Computed values

Within SevenNet-l3i5 (machine-learned potential), NbMo3 (Cmmm) is found to have a lowest optical phonon at the zone centre (negative if imaginary) of 73.16 cm⁻¹.
Within DFT-r2SCAN, monoclinic CdZn2OTe2 (Cm) is found to have a density of states within about 0.2 eV of the Fermi level of 0.040 states/eV per atom.
Mn2ZnAl (P4/mmm) (-1.6% uniaxial strain along [001]) was studied in PET-OMat-S (machine-learned potential), where its energy relative to the unstrained cell equals 1.717 meV/atom and its uniaxial stress, positive in tension equals -2.096 GPa.
HfO2 (P42/nmc) (-1% biaxial strain in the (001) plane) was studied in MACE-MPA-0 (machine-learned potential), where its energy relative to the unstrained cell equals 4.155 meV/atom and its mean in-plane stress, positive in tension equals -6.012 GPa.
monoclinic InGaSnO5 (P2/m) was studied in DFT-PBE (remark: doubtful), where its hole mass (harmonic mean over directions) equals 4.149 m_e.
Within PBE+U, hexagonal Gd3WO6Br3 (P63/m) is found to have a volume of 16.6 Å³/atom.
monoclinic Co3Ni3Sn4S4 (Cm) was studied in PET-OMat-S (machine-learned potential), where its shear modulus (Hill average) equals 43.35 GPa and its Young's modulus (Hill average) equals 111.1 GPa.
orthorhombic MgCo2SnO6 (Amm2) was studied in PBE+U, where its net moment equals 0.00 μB/atom.
Within HSE06@PBE, monoclinic GeSiN2O (P21) (+0.75% biaxial strain in the (100) plane) is found to have a calculated band gap of 5.07 eV.
Within GLLB-SC, a freestanding sheet of Sn3Se4S2 (+2% uniaxial strain in its plane, at right angles to a shortest lattice vector, other dimensions held) is found to have a mean electron mass of 0.36 m_e.
L12 MnPd3 (Pm-3m) was studied in DFT-PBEsol, where its density of states within about 0.2 eV of the Fermi level equals 0.999 states/eV per atom, its mean Fermi velocity equals 3.152 10⁵ m/s, its spin polarisation near the Fermi level equals -1.60 %, its shear modulus (Hill average) equals 71.64 GPa, its Young's modulus (Hill average) equals 189.8 GPa and its elastic constant C11 equals 236.8 GPa.
hexagonal HfZr (P-6m2) was studied in DFT-PBE, where its density of states within about 0.2 eV of the Fermi level equals 0.909 states/eV per atom and its mean Fermi velocity equals 3.104 10⁵ m/s.